Simulation summary

With r²SCAN, we obtain for a Ga atom (bonded to 4 O; 3.51 Å from the defect) at an O vacancy with one H 3.4 Å away (charge +1; as H on metal; the missing O was bonded to 1 In and 3 Ga; the metals nearest to the vacant site are Ga at 1.8 Å, Ga at 2.0 Å, Ga at 2.2 Å, In at 2.7 Å and Ga at 3.3 Å) in amorphous In-Ga mixed oxide with a molar In-to-Ga ratio of 1:2 (remark: not checked against measurements; a learned potential made the glass; without the cell's charged background, about 0.2 eV higher per unit of positive charge; with the core hole its sign may differ) an initial-state Ga 1s binding-energy shift (relative to its element's mean in the defect-free film) of -0.28 eV and an initial-state Ga 1s binding-energy shift (relative to the same atom without the defect) of -0.03 eV. With r²SCAN, we obtain for a Ga atom (bonded to 5 O; 3.68 Å from the defect) at interstitial H (charge -1; as H on metal; nearest metals Ga at 1.6 Å, Ga at 2.1 Å, Ga at 2.5 Å, Ga at 3.0 Å and Ga at 3.7 Å) in amorphous Ga-Zn mixed oxide with a molar Ga-to-Zn ratio of 5:1 (remark: not checked against measurements; a learned potential made the glass; usually not the lowest form at this charge; includes a lasting rearrangement of the glass; without the cell's charged background, about 0.2 eV higher per unit of positive charge; with the core hole its sign may differ) an initial-state Ga 1s binding-energy shift (relative to its element's mean in the defect-free film) of -0.10 eV and an initial-state Ga 1s binding-energy shift (relative to the same atom without the defect) of -0.14 eV. With r²SCAN, we obtain for a Ga atom (bonded to 4 O; 3.62 Å from the defect) at an O vacancy holding two H (charge 0; as two H on metals; the missing O was bonded to 4 Zn; nearest metals Zn at 1.6 Å, Zn at 1.8 Å, Zn at 2.3 Å, Zn at 2.6 Å and Zn at 3.4 Å) in amorphous Ga-Zn mixed oxide with a molar Ga-to-Zn ratio of 1:2 (remark: not checked against measurements; a learned potential made the glass; with the core hole its sign may differ) an initial-state Ga 1s binding-energy shift (relative to its element's mean in the defect-free film) of 0.08 eV and an initial-state Ga 1s binding-energy shift (relative to the same atom without the defect) of 0.00 eV. Calculations on a Ga atom (bonded to 5 O; 2.43 Å from the defect) at an O vacancy (charge +2; the missing O was bonded to 1 In and 2 Ga; nearest metals In at 2.2 Å, Ga at 2.4 Å, Ga at 2.8 Å, Ga at 2.9 Å and Zn at 3.0 Å) in amorphous In-Ga-Zn oxide (In:Ga:Zn = 1:3:2) with r²SCAN (remark: not checked against measurements; a learned potential made the glass; without the cell's charged background, about 0.2 eV higher per unit of positive charge; with the core hole its sign may differ) yield an initial-state Ga 1s binding-energy shift (relative to its element's mean in the defect-free film) of 0.21 eV and an initial-state Ga 1s binding-energy shift (relative to the same atom without the defect) of 0.27 eV. Calculations on a Ga atom (bonded to 4 O; to 5 O without the defect; 3.65 Å from the defect) at interstitial H (charge -1; as a hydroxyl; nearest metals Ga at 2.4 Å, Ga at 2.6 Å, Ga at 2.7 Å, Ga at 2.7 Å and Ga at 2.8 Å) in amorphous In-Ga mixed oxide with a molar In-to-Ga ratio of 1:5 with r²SCAN (remark: not checked against measurements; a learned potential made the glass; metals trap two of the electrons, and in HSE06 such forms are almost never as stable as charge +1; without the cell's charged background, about 0.2 eV higher per unit of positive charge; with the core hole its sign may differ) yield an initial-state Ga 1s binding-energy shift (relative to its element's mean in the defect-free film) of 0.31 eV and an initial-state Ga 1s binding-energy shift (relative to the same atom without the defect) of 0.23 eV. Calculations on a Ga atom (bonded to 4 O; 3.59 Å from the defect) at interstitial H (charge -1; as H on metal; nearest metals Zn at 1.7 Å, Zn at 1.8 Å, Zn at 2.8 Å, Zn at 3.3 Å and Zn at 3.4 Å) in amorphous Ga-Zn mixed oxide with a molar Ga-to-Zn ratio of 1:5 with r²SCAN (remark: not checked against measurements; a learned potential made the glass; usually not the lowest form at this charge; without the cell's charged background, about 0.2 eV higher per unit of positive charge; with the core hole its sign may differ) yield an initial-state Ga 1s binding-energy shift (relative to its element's mean in the defect-free film) of -0.04 eV and an initial-state Ga 1s binding-energy shift (relative to the same atom without the defect) of -0.10 eV. Calculations on a Ga atom (bonded to 4 O; 3.89 Å from the defect) at interstitial H (charge -1; as a hydroxyl; nearest metals Ga at 2.5 Å, Ga at 2.7 Å, In at 2.7 Å, In at 2.7 Å and Zn at 2.8 Å) in amorphous multicomponent oxide with In, Ga and Zn cations in a mole ratio of 1:4:1 with r²SCAN (remark: not checked against measurements; a learned potential made the glass; metals trap two of the electrons, and in HSE06 such forms are almost never as stable as charge +1; includes a lasting rearrangement of the glass; without the cell's charged background, about 0.2 eV higher per unit of positive charge; with the core hole its sign may differ) yield an initial-state Ga 1s binding-energy shift (relative to its element's mean in the defect-free film) of -0.32 eV and an initial-state Ga 1s binding-energy shift (relative to the same atom without the defect) of -0.01 eV. With r²SCAN, we obtain for a Ga atom (bonded to 4 O; 3.77 Å from the defect) at an O vacancy holding one H (charge -1; as H on metal; the missing O was bonded to 2 Ga and 1 Zn; nearest metals Ga at 1.2 Å, Ga at 1.7 Å, Zn at 2.7 Å, Ga at 3.5 Å and Zn at 3.6 Å) in amorphous Ga-Zn oxide (Ga:Zn = 1:1) (remark: not checked against measurements; a learned potential made the glass; metals trap two of the electrons; without the cell's charged background, about 0.2 eV higher per unit of positive charge; with the core hole its sign may differ) an initial-state Ga 1s binding-energy shift (relative to its element's mean in the defect-free film) of -0.30 eV and an initial-state Ga 1s binding-energy shift (relative to the same atom without the defect) of -0.04 eV.